{"compound": "tetragonal YSc2Pt9", "space_group": "P4/mmm", "system": "neutral Sc vacancy, vs. pure elements, 24 atoms/cell", "method": "r2SCAN+D3(BJ)+SOC", "remark": "doubtful: it includes the strain energy of another functional's geometry", "formation energy E_f [eV]": 5.99}
{"compound": "Ba2ZrS2Te2", "space_group": "I4/mmm", "system": "neutral He interstitial, 35-atom cell, from the pure elements", "method": "DFT-HSE06", "formation energy E_f [eV]": 0.59}
{"compound": "tetragonal TaMo", "space_group": "P4mm", "system": "neutral Mo vacancy (next to 9 Mo and 5 Ta), 24-atom supercell, Ta-rich conditions", "method": "r2SCAN+SOC", "remark": "doubtful: it includes the strain energy of another functional's geometry", "formation energy E_f [eV]": 3.81}
{"compound": "triclinic Zr3TiMo2N6", "space_group": "P-1", "system": "neutral N vacancy (next to 2 Mo, 1 Ti and 3 Zr), vs. pure elements, 36 atoms/cell", "method": "DFT-HSE06", "remark": "doubtful: it includes the strain energy of another functional's geometry", "formation energy E_f [eV]": 2.95}
{"compound": "ScHf2NiCu2Al3", "space_group": "Amm2", "system": "neutral Cu vacancy, 36-atom cell, from the pure elements", "method": "DFT-HSE06", "remark": "doubtful: it includes the strain energy of another functional's geometry", "formation energy E_f [eV]": 1.64}
{"compound": "Ti2TaFe", "space_group": "P4/mmm", "system": "neutral Ta-on-Fe antisite, 32-atom cell, from the pure elements", "method": "DFT-HSE06", "remark": "doubtful: it includes the strain energy of another functional's geometry", "formation energy E_f [eV]": 1.50}
{"compound": "monoclinic In3Ga4AsSb6", "space_group": "Cm", "system": "neutral In-on-Sb antisite (site 3 of 6), vs. pure elements, 42 atoms/cell", "method": "DFT-r2SCAN", "remark": "doubtful", "formation energy E_f [eV]": 1.39}
{"compound": "tetragonal HfNi4P2", "space_group": "P42/mnm", "system": "neutral P-on-Ni antisite, vs. pure elements, 28 atoms/cell", "method": "DFT-HSE06", "remark": "doubtful: it includes the strain energy of another functional's geometry", "formation energy E_f [eV]": 0.97}